Calculated properties

Formula, Symmetry, Case, Method, Result
(10-1) Ni2VTe3 surface, #11, -, RPBE, energy of hydrogen adsorption with the revised Perdew–Burke–Ernzerhof (RPBE) functional 0.37 eV; energy of nitrogen adsorption with the revised Perdew–Burke–Ernzerhof (RPBE) functional 1.34 eV; RPBE adsorption energy of H relative to that of N -0.97 eV
Rh2P, Fm-3m, (331) surface, r²SCAN, WF 4.68 eV